Formula & Space group & Case & Method & Remark & Result \\
\hline
Ba2TiS4 & Pnma & La on Ba's site, site 4c at 0.02 0.25 0.17 & r²SCAN+rVV10 with HSE06 band edges & further charges may be stable & FWHM at room temperature of the luminescence from hole capture by a centre of charge 0 0.38 eV \\
kyanite (Al$_2$SiO$_5$) & P$\bar{1}$, no. 2 & Mg substitutional on Al (Mg$_{Al}$), atomic position 2i: 0.45, 0.7, 0.7 & r²SCAN with HSE06 band edges & further charges may be stable & 300 K emission peak width (FWHM) for capture of a CBM electron by the 0 charge state 0.86 eV \\